First-principles data

S6 Sn2 Ti1 (P-3m1), biaxial ε_∥ = +1.6%, (0001) plane
functional: PBE+D3(BJ)
remark: doubtful
electron effective mass: 1.06 electron masses

Hf1 Mg4 O8 Ti1 (P222_1)
functional: MS2
remark: doubtful
electron effective mass: 5.15 electron masses

Ag1 La1 O2 (R-3m), at the lattice parameters of KLaO2
functional: PBE+D3
electron effective mass: 0.35 electron masses

ordered MoSe1.25S0.75 (Cm), -0.5% uniaxial deformation along [010]
functional: rev-vdW-DF2
remark: doubtful
electron effective mass: 0.62 electron masses

F1 Lu1 Te1 (R-3m)
functional: WC
remark: doubtful: the gap is so narrow that the bands may be inverted
electron effective mass: 0.33 electron masses

SnGeO4 (P2/c), -1% biaxial strain in the (001) plane
functional: DFT (PBE)
electron effective mass: 0.18 electron masses

F4 Ga1 K1 (I-4m2)
functional: DFT (PBE)
electron effective mass: 0.67 electron masses

matlockite-type SrFCl (P4/nmm)
functional: DFT (LDA)
electron effective mass: 0.52 electron masses

Hf1 O6 Pb1 Sr2 (Fm-3m), P = 1.5 GPa
functional: DFT (PBEsol)
electron effective mass: 0.32 electron masses

CdHg2Zn2S5 (Imm2), -0.75% biaxial strain in the (010) plane
functional: DFT (r2SCAN)
electron effective mass: 0.12 electron masses

ordered Mg0.5Zn0.5O (P3m1), under biaxial strain of +3% in the (0001) plane, other dimensions fixed
functional: revPBE
electron effective mass: 0.24 electron masses

N11 Si6 Y3 (P4bm), under biaxial strain of +3% in the (001) plane, other dimensions fixed
functional: DFT (PBEsol)
electron effective mass: 1.15 electron masses

ordered Cd0.25Mg0.75S (Amm2)
functional: DFT (PBEsol)
electron effective mass: 0.25 electron masses

Pt1 S4 Sn1 (P3m1)
functional: WC
electron effective mass: 0.54 electron masses

Cd1 O4 S1 (F-43m), P = 1.5 GPa
functional: r²SCAN+rVV10
electron effective mass: 0.56 electron masses

Al1 Cu3 In2 O6 (P-3m1), biaxial ε_∥ = -0.5%, (10-10) plane
functional: DFT (PBEsol)
electron effective mass: 0.56 electron masses

Al3 As1 P2 (P3m1), biaxial ε_∥ = +1.6%, (0001) plane
functional: SCAN
electron effective mass: 0.33 electron masses

Bi3 Ge1 Sb1 Te7 (P3m1), biaxial ε_∥ = -1.5%, (0001) plane
functional: rVV10
electron effective mass: 0.11 electron masses

Ge1 Lu3 N3 O2 (Fmm2)
functional: DFT (PBEsol)
remark: doubtful
electron effective mass: 0.60 electron masses

Hf2 O6 Sn1 (P-3m1)
functional: PW91
electron effective mass: 0.62 electron masses

Hg3Cd3SeTe5 (P3m1)
functional: DFT (r2SCAN)
remark: doubtful: the gap is so narrow that the bands may be inverted
electron effective mass: 0.03 electron masses

hexagonal La2O2S
functional: DFT (PBE)
remark: doubtful
electron effective mass: 1.06 electron masses

SnSb2S2Te2, sheet
functional: DFT (PBE)
remark: doubtful
electron effective mass: 0.29 electron masses

ScAgSe2 (R3m), on the lattice of ScAgS2
functional: mBJ
electron effective mass: 0.60 electron masses